First-principles data

Calculations on a surface W atom (bonded to H and 10 W, and to B of the adsorbate; level with the adsorbate-free surface's top heavy atom; one of 2 alike) beside reacted B2H6 (split into BH3 (on W), BH2 (on W) and H (on W)) on bare W(110) surface (adsorption density 0.88 nm⁻²) with r2SCAN+rVV10 (remark: other products may be lower) yield a d(W–H) of 1.86 Å, a d$_{min}$(W–W) of 2.70 Å, a longest W–W bond length of 3.19 Å and a surface–adsorbate W–B bond length of 2.26 Å.